| Formula | System | Method | Remark | Result |
|---|---|---|---|---|
| a-SiO2 with a surface OH coverage of 4.1 per nm² | tetrakis(dimethylamido)hafnium adsorbed on a full inhibitor layer of (dimethylamino)dimethyl(octyl)silane (bound by SiMe2(nOct)(NMe2) + H* → SiC10H23* + C2H7N; 2.8 per nm²), lateral cell area: 1.45 nm² | optB88-vdW//r2SCAN+rVV10 | not checked against measurements; one patch of a glass that a learned potential made; the slab has a lower form | molecular adsorption energy, E(surface + molecule) − E(surface) − E(molecule) -1.32 eV |
| a-HfO2 with a surface OH coverage of 6.7 per nm² | tetrakis(dimethylamido)hafnium adsorbed on a full inhibitor layer of HCOOH (bound by HCOOH + OH* → CHO2* + H2O; 6.7 per nm²), less one molecule per cell,, surface cell area 1.19 nm², p = 10 Pa | transition-state theory on rev-vdW-DF2//r2SCAN+rVV10 | not checked against measurements; one patch of a glass that a learned potential made; with estimated vibrations | log10 θeq of the intact molecule at 250 °C, neglecting reactions -10.8 |
| TiN (100), bare | reaction [C4H7O2]* + MoO2Cl2 → Cl* + [C4H7O2]MoO2Cl* at a full inhibitor layer of butanoic acid (bound by nPrCOOH → C4H7O2* + ½ H2; 5.6 per nm²), less one molecule per cell,, surface cell area 1.78 nm², p = 10 Pa | transition-state theory on optB88-vdW//r2SCAN+rVV10 | not checked against measurements; from a constrained structure, not a true saddle; no saddle was found; the adsorbed precursor is ionized, so this holds only at about one per cell; with estimated vibrations | log10 of the forward rate per site in s⁻¹ at 400 °C, ignoring the reverse reaction 3.9 |
| bare Cu(111) slab | reaction SiH3(NSi2H6) → SiH3* + NSi2H6* at a full inhibitor layer of butanethiol (bound by BuSH → C4H9S* + ½ H2; 6.1 per nm²), surface cell area 1.48 nm², p = 10 Pa | transition-state theory on rev-vdW-DF2//r2SCAN+rVV10 | not checked against measurements; an inhibitor lifts off the surface, over an unknown barrier; from a constrained structure, not a true saddle; includes a rearrangement of the surface; the inhibitors move aside, over an unknown barrier; with estimated vibrations | log10 k_fwd (k_fwd in s⁻¹, adsorbed reactant) at 250 °C -24.1 |
| H–Si(110) (every top-layer Si singly H-terminated) | reaction Si-H* + MoOCl4 → Si-Cl* + MoHOCl3, lateral cell area: 1.25 nm² | rev-vdW-DF2//r2SCAN+rVV10 | r2SCAN+rVV10 missed its lab check on barriers; the path was followed in a higher electronic state | saddle-point energy relative to the isolated reactants 0.69 eV |
| a-Al2O3 with a surface OH coverage of 7.2 per nm² | reaction O-H* + MoO2(acac)2 → O-MoO2(acac)* + Hacac (MoO2(acac)2 = bis(acetylacetonato)dioxomolybdenum) at a full inhibitor layer of acetic acid (bound by AcOH + OH* → C2H3O2* + H2O; 5.4 per nm²), surface cell area 1.11 nm², p = 10 Pa | transition-state theory on optB88-vdW//r2SCAN+rVV10 | not checked against measurements; crowded by its periodic images; one patch of a glass that a learned potential made; the inhibitors move aside, over an unknown barrier; the reference layer relaxed to a lower form; the slab has a lower form; with estimated vibrations | activation energy of the reaction from the adsorbed state, from the local Arrhenius slope at 250 °C 2.61 eV; log10 k_fwd (k_fwd in s⁻¹, adsorbed reactant) at 250 °C -15.0 |
| bare Ru(0001) slab | reaction HfCp2Me2 → Hf(C5H5)Me2* + C5H5* (HfCp2Me2 = bis(cyclopentadienyl)dimethylhafnium) at a full inhibitor layer of bis(dimethylamino)dimethylsilane (bound by SiMe2(NMe2)2 → SiC6H17N2* + ½ H2; 1.9 per nm²), less one molecule per cell,, lateral cell area: 1.57 nm² | r2SCAN+rVV10 | not checked against measurements; an unconfirmed saddle | saddle-point energy relative to the isolated reactants -0.54 eV; activation barrier from the adsorbed state 0.99 eV |
| a-Si3N4 with 4.3 NH2/nm² and 4.3 NH/nm² | reaction C11H19O2* + H2O → Hthd + OH* at a full inhibitor layer of 2,2,6,6-tetramethyl-3,5-heptanedione (enol) (bound by Hthd + NH2* → C11H19O2* + NH3; 1.7 per nm²), surface cell area 1.16 nm², p = 10 Pa | transition-state theory on optB88-vdW//r2SCAN+rVV10 | r2SCAN+rVV10 missed its lab check on layers' densities and losses; crowded by its periodic images; its edge-sharing tetrahedra may be unusually reactive; one patch of a glass that a learned potential made; the slab has a lower form | log10 of the site-normalised net rate (s⁻¹) at 150 °C, parallel reactions not considered -7.2; log10 of the site-normalised net rate (s⁻¹) at 250 °C, parallel reactions not considered -6.0; log10 of the site-normalised net rate (s⁻¹) at 350 °C, parallel reactions not considered -5.1; log10 of the site-normalised net rate (s⁻¹) at 450 °C, parallel reactions not considered -4.5 |